compound	method	remark	thermochemical reaction threshold ΔE(0 K) [eV]
the gas-phase dissociative electron attachment e⁻ + GeCl2(OH2) → GeCl2⁻ + H2O	ωB97M-V//ωB97X-D3(BJ)	not checked against measurements	-0.87